First-principles data

MgV3Si2O8 [Cmcm, no. 63] by derived from the RPA on the spins' coupling (on r2SCAN+U's orbitals) -> lead of the best antiparallel order over parallel spins by the RPA 277 meV per magnetic atom
CuCrF8 [Cmcm, no. 63] by derived from the RPA on the spins' coupling (on r2SCAN+U's orbitals) -> lead of the best antiparallel order over parallel spins by the RPA 25 meV per magnetic atom
In2VTe4 [P-3m1, no. 164] by derived from the RPA on the spins' coupling (on r2SCAN+U's orbitals) (remark: too small to rank the orders) -> lead of the best antiparallel order over parallel spins by the RPA 0.0 meV per magnetic atom
LuCr2Mo5O12 [R3, no. 146] by derived from the RPA on the spins' coupling (on r2SCAN+U's orbitals) -> lead of the best antiparallel order over parallel spins by the RPA 283 meV per magnetic atom
Ni2Mo3Cl14 [C2/m, no. 12] by derived from the RPA on the spins' coupling (on r2SCAN+U's orbitals) -> lead of the best antiparallel order over parallel spins by the RPA 38 meV per magnetic atom
Ga2Mo4O9 [P-3, no. 147] by derived from the RPA on the spins' coupling (on r2SCAN+U's orbitals) -> lead of the best antiparallel order over parallel spins by the RPA 491 meV per magnetic atom
MnNH·NH3 [P21/c, no. 14] by derived from the RPA on the spins' coupling (on r2SCAN+U's orbitals) -> lead of the best antiparallel order over parallel spins by the RPA 737 meV per magnetic atom
MnTcO3 [R3c, no. 161] by derived from the RPA on the spins' coupling (on r2SCAN+U's orbitals) -> lead of the best antiparallel order over parallel spins by the RPA 148 meV per magnetic atom
FeCrF7 [I4/m, no. 87] by derived from the RPA on the spins' coupling (on r2SCAN+U's orbitals) -> lead of the best antiparallel order over parallel spins by the RPA 47 meV per magnetic atom
Ni2O(OH)2 [R-3m] by derived from the RPA on the spins' coupling (on r2SCAN+U's orbitals) -> lead of the best antiparallel order over parallel spins by the RPA 53 meV per magnetic atom
LuMoO4 [C2/c, no. 15] by derived from the RPA on the spins' coupling (on r2SCAN+U's orbitals) (remark: too small to rank the orders) -> lead of the best antiparallel order over parallel spins by the RPA 4 meV per magnetic atom